Compound & Space group & Functional & D(E$_F$) [per eV per atom] \\
\hline
Hf2Ni3Sn2 & R3m & DFT-r2SCAN & 0.40 \\
Ba$_2$Mg$_3$Cd & P6$_3$/mmc & DFT-r2SCAN & 0.80 \\
ZrPd$_4$Zn$_2$Ga & P4/mmm & DFT-r2SCAN & 0.45 \\
K$_3$Pd$_2$H$_4$ & Cmcm & DFT-r2SCAN & 0.18 \\
TiPd$_3$Sn & Cmcm & DFT-r2SCAN & 0.40 \\
Ba3Au3Zn8 & Immm & DFT-r2SCAN & 0.44 \\
Ti$_2$NiAs$_2$ & P6$_3$/mmc & DFT-r2SCAN & 0.27 \\
La6Ru3Au & P21/m & DFT-r2SCAN & 0.64 \\
Ta$_3$Nb$_2$Au$_2$ & P$\bar{1}$ & DFT-r2SCAN & 0.75 \\
Ru$_2$Rh & Cmcm & DFT-r2SCAN & 0.83 \\
NiPd2Pt & C2/m & DFT-r2SCAN & 0.87 \\
Zr$_4$PN$_3$ & P6$_3$/mmc & DFT-r2SCAN & 0.20 \\
Ac$_3$GeSe$_2$ & Immm & r²SCAN+rVV10 & 0.31 \\
Ni$_6$SiAs & P4/mmm & DFT-r2SCAN & 0.47 \\
Sc$_3$RuRh$_2$Al$_3$ & P$\bar{6}$2m & DFT-r2SCAN & 0.74 \\
HfRuIr$_6$ & P4/mmm & DFT-r2SCAN & 0.76 \\
LuOsB$_2$ & Pnma & DFT-r2SCAN & 0.34 \\
PtCu$_6$Zn & P4/mmm & DFT-r2SCAN & 0.28 \\
La$_6$Ge$_2$PN & P2$_1$/c & r²SCAN+rVV10 & 0.47 \\
CaIrGa & Imma & DFT-r2SCAN & 0.43 \\
Zr$_5$Ge$_2$Si$_2$ & Cmce & DFT-r2SCAN & 0.62 \\
Sr$_3$Ni$_4$In$_2$ & C2/m & DFT-r2SCAN & 0.69 \\
Y$_2$NiRh$_3$Ge$_4$ & P$\bar{4}$m2 & DFT-r2SCAN & 0.55 \\
Pd$_2$Ag$_2$Ga$_7$ & C2/m & DFT-r2SCAN & 0.27 \\